LDA gives ordered ScIn0.5Ga0.5O3 [P-3m1] a directional harmonic mean hole mass ⟨1/m_h*⟩⁻¹ of 0.689 m_0.
r2SCAN gives In2SnBr2I2 [C2/m] (remark: doubtful) a directional harmonic mean hole mass ⟨1/m_h*⟩⁻¹ of 0.771 m_0.
PBEsol predicts that Al2GeS [I-42d] has a directional harmonic mean hole mass ⟨1/m_h*⟩⁻¹ of 0.537 m_0.
PBEsol predicts that AlGa5N6 [R3] has a directional harmonic mean hole mass ⟨1/m_h*⟩⁻¹ of 0.470 m_0, an isotropic shear modulus μ (Hill approximation) of 109.7 GPa, a Young's modulus (Voigt–Reuss–Hill average) of 276.3 GPa, an elastic stiffness constant C11 of 350.8 GPa and an elastic stiffness constant C12 of 129.1 GPa.
r2SCAN gives FrNa2TaO4 [I-42m] (remark: doubtful) a directional harmonic mean hole mass ⟨1/m_h*⟩⁻¹ of 1.799 m_0.
r²SCAN+D3(BJ)-ATM gives NaLa2TaS6 [R3] a directional harmonic mean hole mass ⟨1/m_h*⟩⁻¹ of 0.766 m_0.
v2-sregTM gives Be2AuGaSe4 [I-42m] a directional harmonic mean hole mass ⟨1/m_h*⟩⁻¹ of 0.341 m_0.
r2SCAN predicts that CrGaNbVO8 [Cm] (remark: doubtful) has a directional harmonic mean hole mass ⟨1/m_h*⟩⁻¹ of 4.217 m_0.
AM05 predicts that ordered Cs0.5Rb0.5SbS0.5Te1.5 [P1] (remark: doubtful) has a directional harmonic mean hole mass ⟨1/m_h*⟩⁻¹ of 2.196 m_0.
PBEsol gives RbBiCl3F [Cm] (remark: doubtful) a directional harmonic mean hole mass ⟨1/m_h*⟩⁻¹ of 1.885 m_0.
r2SCAN gives CuBiO2 [C2/m] (remark: doubtful) a directional harmonic mean hole mass ⟨1/m_h*⟩⁻¹ of 2.097 m_0.
r2SCAN predicts that Ag2GaBS4 [I-4] has a directional harmonic mean hole mass ⟨1/m_h*⟩⁻¹ of 0.847 m_0.
AK13 gives AgAuCdSiS4 [I-4] a directional harmonic mean hole mass ⟨1/m_h*⟩⁻¹ of 1.140 m_0.
PBEsol gives Cs2Zn2SnTe4 [C2/m] a directional harmonic mean hole mass ⟨1/m_h*⟩⁻¹ of 0.733 m_0, an isotropic shear modulus μ (Hill approximation) of 13.64 GPa, a Young's modulus (Voigt–Reuss–Hill average) of 34.17 GPa, a Poisson's ratio ν_H in the Hill approximation of 0.252 and an isotropic aggregate V_P of 2.745 km/s.
AM05 predicts that ordered Ba0.5Sr0.5LaI5 [C2] has a directional harmonic mean hole mass ⟨1/m_h*⟩⁻¹ of 0.620 m_0.
TASK gives In4P3Sb [I-42m] a directional harmonic mean hole mass ⟨1/m_h*⟩⁻¹ of 0.166 m_0.
TM gives HfTeH2 [R3m] a directional harmonic mean hole mass ⟨1/m_h*⟩⁻¹ of 0.255 m_0.
MS2 gives NaScS2 [R3m] a directional harmonic mean hole mass ⟨1/m_h*⟩⁻¹ of 0.555 m_0.
r2SCAN predicts that Ba2NiPdO6 [P3m1] (remark: doubtful) has a directional harmonic mean hole mass ⟨1/m_h*⟩⁻¹ of 2.210 m_0, a highest Γ-point phonon frequency of the simulation cell of 621.5 cm⁻¹ and a mixing energy relative to BaNiO3 and BaPdO3 in the P63mc structure of 7.139 meV per atom.
mBEEF gives BaMg2P2O8 [P-3] (remark: doubtful) a directional harmonic mean hole mass ⟨1/m_h*⟩⁻¹ of 7.896 m_0.
r2SCAN predicts that Ga2In2TeS3Se2 [P1] (remark: doubtful) has a directional harmonic mean hole mass ⟨1/m_h*⟩⁻¹ of 1.204 m_0.
HSE06 gives Ag2GeTe3 [Cmc21] a directional harmonic mean hole mass ⟨1/m_h*⟩⁻¹ of 0.252 m_0.
TASK predicts that CdGaSbSe [R3m] has a directional harmonic mean hole mass ⟨1/m_h*⟩⁻¹ of 0.135 m_0.
r2SCAN gives CsBaBr3 [R-3c] (remark: doubtful) a directional harmonic mean hole mass ⟨1/m_h*⟩⁻¹ of 1.462 m_0.
TASK gives LaSeF [P-6m2] a directional harmonic mean hole mass ⟨1/m_h*⟩⁻¹ of 0.634 m_0.
HISS gives Cd4SeS2Te [Cm] a directional harmonic mean hole mass ⟨1/m_h*⟩⁻¹ of 0.355 m_0.
optPBE-vdW predicts that ordered SrAl1.5Ga2.5S7 [P1] (remark: doubtful) has a directional harmonic mean hole mass ⟨1/m_h*⟩⁻¹ of 1.169 m_0.
PBEsol gives Li2AgAl3Te6 [P31m] a directional harmonic mean hole mass ⟨1/m_h*⟩⁻¹ of 0.360 m_0, an isotropic shear modulus μ (Hill approximation) of 14.60 GPa, a Young's modulus (Voigt–Reuss–Hill average) of 39.39 GPa, a highest Γ-point phonon frequency of the simulation cell of 350.9 cm⁻¹, a mixing energy relative to AgAlTe2 and LiAlTe2 in the P3m1 structure of -2.816 meV per atom and a Poisson's ratio ν_H in the Hill approximation of 0.349.
PBEsol gives InAsO4 [I41/amd] a directional harmonic mean hole mass ⟨1/m_h*⟩⁻¹ of 2.640 m_0, an isotropic shear modulus μ (Hill approximation) of 55.37 GPa, a Young's modulus (Voigt–Reuss–Hill average) of 146.8 GPa, an elastic stiffness constant C11 of 211.7 GPa and an elastic stiffness constant C12 of 53.47 GPa.
PBEsol+D3(BJ) gives ordered Cd0.5Mg0.5Se0.5Te0.5 [I212121] a directional harmonic mean hole mass ⟨1/m_h*⟩⁻¹ of 0.315 m_0.
SCAN+rVV10 gives InGaAlN3 [P3m1] (remark: doubtful) a directional harmonic mean hole mass ⟨1/m_h*⟩⁻¹ of 0.444 m_0.
r2SCAN predicts that Sc2Ga2InN5 [Immm] (remark: doubtful) has a directional harmonic mean hole mass ⟨1/m_h*⟩⁻¹ of 0.489 m_0.